| crystal | system | theory | remark | result |
|---|---|---|---|---|
| elementary step Ta(NH2)(HF)F(ad) → Ta(NH2)F(ad) + HF(ad) on ε-TaN(10-11) terminated by N atoms | - | harmonic transition-state theory on RPBE//rev-vdW-DF2 | freeing the products takes more than this barrier; a reactant or product has no intact minimum | log10 of the forward rate constant in s⁻¹ (200 °C) 13.0; log10 of the forward rate constant in s⁻¹ (300 °C) 13.1; log10 of the forward rate constant in s⁻¹ (400 °C) 13.0 |
| breakdown of CC(O)CO already adsorbed on molybdenum (111) into CCO* and CO* | - | harmonic transition-state theory on RPBE//rev-vdW-DF2 | - | log10 of the forward rate constant in s⁻¹ (200 °C) 8.4; log10 of the forward rate constant in s⁻¹ (300 °C) 9.3; log10 of the forward rate constant in s⁻¹ (400 °C) 9.9; log10 of the backward rate constant in s⁻¹ (300 °C, per site at unit coverages) -0.3 |
| ring cleavage of surface-bound cyclo[CCHCHCHCH] to give the open-chain species CHCHCHCHC* on Ru(10-15) | - | harmonic transition-state theory on optB88-vdW//rev-vdW-DF2 | the same calculation in rev-vdW-DF2 missed its lab check on barriers | log10 of the forward rate constant in s⁻¹ (200 °C) 4.8; log10 of the forward rate constant in s⁻¹ (300 °C) 6.2; log10 of the forward rate constant in s⁻¹ (400 °C) 7.2; log10 of the backward rate constant in s⁻¹ (300 °C) 5.0 |
| the reaction BH3* + Cl* → BH2* + HCl* on Rh(211) | - | harmonic transition-state theory on rev-vdW-DF2 | this method missed its lab check on barriers; probably too high; no saddle, and the path may rise further; a reactant or product has no intact minimum | log10 of the forward rate constant in s⁻¹ (200 °C, per site at unit coverages) -2.9; log10 of the forward rate constant in s⁻¹ (300 °C, per site at unit coverages) 0.2; log10 of the forward rate constant in s⁻¹ (400 °C, per site at unit coverages) 2.5 |
| Ir(c-CCHCHCHCH)(CH2CHCHCH2)* → Ir(CH2CHCHCH2)* + c-CCHCHCHCH* on Ir(111) | - | harmonic transition-state theory on optB88-vdW//rev-vdW-DF2 | the same calculation in rev-vdW-DF2 missed its lab check on barriers; the saddle has no imaginary mode on a rigid slab | log10 of the forward rate constant in s⁻¹ (200 °C) 2.3; log10 of the forward rate constant in s⁻¹ (300 °C) 4.3; log10 of the forward rate constant in s⁻¹ (400 °C) 5.7; log10 of the backward rate constant in s⁻¹ (300 °C, per site at unit coverages) 9.3 |
| loss of one I atom from adsorbed SiBrI to the surface, forming SiBr* and I*, on Si-terminated MoSi2(112) in the tetragonal phase | - | harmonic transition-state theory on RPBE//rev-vdW-DF2 | - | log10 of the forward rate constant in s⁻¹ (200 °C) 11.5; log10 of the forward rate constant in s⁻¹ (300 °C) 11.7; log10 of the forward rate constant in s⁻¹ (400 °C) 11.8 |
| HCO(ads) → CO(ads) + H(ads) on Si-terminated TaSi2(10-12) | - | harmonic transition-state theory on r²SCAN+rVV10//rev-vdW-DF2 | the same calculation in rev-vdW-DF2 missed its lab check on barriers; the surface itself rearranges | log10 of the forward rate constant in s⁻¹ (200 °C) 4.9; log10 of the forward rate constant in s⁻¹ (300 °C) 6.5; log10 of the forward rate constant in s⁻¹ (400 °C) 7.6; log10 of the backward rate constant in s⁻¹ (300 °C, per site at unit coverages) 2.8 |
| dissociation of adsorbed CH3CH2O into adsorbed CH3CHO and H on Cu(111) | - | harmonic transition-state theory on optB88-vdW//rev-vdW-DF2 | the same calculation in rev-vdW-DF2 missed its lab check on barriers | log10 of the forward rate constant in s⁻¹ (200 °C) 2.3; log10 of the forward rate constant in s⁻¹ (300 °C) 4.3; log10 of the forward rate constant in s⁻¹ (400 °C) 5.7; log10 of the backward rate constant in s⁻¹ (300 °C, per site at unit coverages) 7.8 |
| formation of MoNI2* and I* from MoNI3* on the Mo/N-terminated β-Mo2N(001) slab | - | harmonic transition-state theory on rev-vdW-DF2 | this method missed its lab check on barriers; the program warned about an electronic state | log10 of the forward rate constant in s⁻¹ (200 °C) 11.9; log10 of the forward rate constant in s⁻¹ (300 °C) 12.0; log10 of the forward rate constant in s⁻¹ (400 °C) 12.0; log10 of the backward rate constant in s⁻¹ (300 °C, per site at unit coverages) 7.8 |
| breakdown of CHOH already adsorbed on N/Ti-terminated TiN(100) into CH* and OH* | - | harmonic transition-state theory on RPBE//rev-vdW-DF2 | - | log10 of the forward rate constant in s⁻¹ (200 °C) 10.5; log10 of the forward rate constant in s⁻¹ (300 °C) 11.0; log10 of the forward rate constant in s⁻¹ (400 °C) 11.3; log10 of the backward rate constant in s⁻¹ (300 °C, per site at unit coverages) 2.6 |
| the reaction CH2OH* → CHOH* + H* on Co/Si-terminated CoSi2(110) | - | harmonic transition-state theory on rev-vdW-DF2 | this method missed its lab check on barriers | log10 of the forward rate constant in s⁻¹ (200 °C) 6.9; log10 of the forward rate constant in s⁻¹ (300 °C) 8.1; log10 of the forward rate constant in s⁻¹ (400 °C) 8.9; log10 of the backward rate constant in s⁻¹ (300 °C, per site at unit coverages) 9.1 |
| Al(iPr-amd)(CH3)2* → Al(CH3)2* + iPr-amd* on Al/Ni-terminated NiAl(110) | iPr-amd: N,N'-diisopropylacetamidinate | harmonic transition-state theory on r²SCAN+rVV10//rev-vdW-DF2 | the same calculation in rev-vdW-DF2 missed its lab check on barriers | log10 of the forward rate constant in s⁻¹ (200 °C) 9.9; log10 of the forward rate constant in s⁻¹ (300 °C) 10.0; log10 of the forward rate constant in s⁻¹ (400 °C) 10.0; log10 of the backward rate constant in s⁻¹ (300 °C, per site at unit coverages) 7.0; log10 of the reaction probability per collision from the gas (300 °C) -1.2 |
| reaction Ru(C6H6)(chd)* → Ru(chd)* + C6H6* on Ru/Si-terminated CsCl-type RuSi(110) | chd: 1,3-cyclohexadiene | harmonic transition-state theory on r²SCAN+rVV10//rev-vdW-DF2 | the same calculation in rev-vdW-DF2 missed its lab check on barriers; only an estimate, as no saddle converged | log10 of the forward rate constant in s⁻¹ (200 °C) -10.4; log10 of the forward rate constant in s⁻¹ (300 °C) -6.3; log10 of the forward rate constant in s⁻¹ (400 °C) -3.4; log10 of the backward rate constant in s⁻¹ (300 °C, per site at unit coverages) -19.6; log10 of the reaction probability per collision from the gas (300 °C) -15.5 |